Simulation summary

crystal; space group; system; functional; work function Φ [eV]
VPt2Pd6 intermetallic; Fmmm, No. 69; (100) surface plane, 3.8 Å thin film; r2SCAN+SOC; 5.03